DFT results

crystal & symmetry & theory & 11 component of the elastic stiffness tensor in Voigt notation [GPa] & 12 component of the elastic stiffness tensor in Voigt notation [GPa] & 13 component of the elastic stiffness tensor in Voigt notation [GPa] & 33 component of the elastic stiffness tensor in Voigt notation [GPa] & 44 component of the elastic stiffness tensor in Voigt notation [GPa] & 14 component of the elastic stiffness tensor in Voigt notation [GPa] \\
\hline
C$_{2}$Ge$_{2}$TaTi$_{3}$ & P3m1, No. 156 & DFT (r2SCAN) & 294 & 125 & 116 & 328 & 138 & -4.0 \\
Ni$_{3}$O$_{6}$Te & R3, No. 146 & r²SCAN+U & 312 & 138 & 117 & 275 & 85.3 & 3.9 \\